hexagonal Ni<sub>3</sub>InSn<sub>2</sub> (P6/mmm), -1.5% (0001) biaxial strain / r2SCAN (remark: without LO-TO splitting) / highest phonon wavenumber at q = 0 (without LO–TO splitting): 266 cm⁻¹